Simulation summary

Within RPBE, a pseudomorphic Fe film on Rh(111) (remark: the same calculation in r2SCAN+rVV10 missed its lab check on wetting; a layer relaxed to another structure in this method) is found to have a formation energy per atom of monolayer 2 relative to the unstrained bulk metal of 0.05 eV and a formation energy per atom of monolayer 3 relative to the unstrained bulk metal of 0.15 eV.
a pseudomorphic Ta film on Pt(100) was studied in r²SCAN+rVV10 (remark: this method missed its lab check on wetting; the program warned about an electronic state), where its formation energy per atom of monolayer 2 relative to the unstrained bulk metal equals -0.33 eV and its formation energy per atom of monolayer 3 relative to the unstrained bulk metal equals 0.30 eV.
a pseudomorphic Cu film on Pt(100) was studied in r²SCAN+rVV10 (remark: this method missed its lab check on wetting; the program warned about an electronic state), where its formation energy per atom of monolayer 2 relative to the unstrained bulk metal equals 0.05 eV and its formation energy per atom of monolayer 3 relative to the unstrained bulk metal equals 0.01 eV.
Within RPBE, pseudomorphic Ru on Ag(110) (remark: the same calculation in r2SCAN+rVV10 missed its lab check on wetting; a layer relaxed to another structure in this method) is found to have a formation energy per atom of monolayer 2 relative to the unstrained bulk metal of 0.18 eV.
an aluminum film strained to the in-plane lattice constant of bare cubic TaN(100) was studied in RPBE (remark: the same calculation in r2SCAN+rVV10 missed its lab check on wetting; depends on the slab's thickness, as the crystal is unstable; a layer relaxed to another structure in this method; includes a change of the substrate itself; a soft, vacancy-free slab, unlike the real crystal; the slab's layers can slide, which moves energies by 0.2 eV), where its formation energy per atom of monolayer 2 relative to the unstrained bulk metal equals 0.05 eV.
Within RPBE, pseudomorphic Ir on Pd(111) (remark: the same calculation in r2SCAN+rVV10 missed its lab check on wetting; the program warned about an electronic state; the slab's magnetism may be an artefact) is found to have a formation energy per atom of monolayer 2 relative to the unstrained bulk metal of -0.07 eV and a formation energy per atom of monolayer 3 relative to the unstrained bulk metal of -0.03 eV.
Within r²SCAN+rVV10, a pseudomorphic Zn film on Pd(111) (remark: this method missed its lab check on wetting; the program warned about an electronic state; the slab's magnetism may be an artefact) is found to have a formation energy per atom of monolayer 2 relative to the unstrained bulk metal of -0.09 eV, a formation energy per atom of monolayer 3 relative to the unstrained bulk metal of -0.02 eV and an energy per film atom to move the first monolayer from on top of the substrate to just below its top layer of -0.46 eV.